First-principles data

According to r2SCAN+rVV10, rhombohedral K3Tl3SnBr8 [R-3m] has an ab-plane hole mass of 4.0 m_e and a hole mass parallel to the c-axis of 8.9 m_e.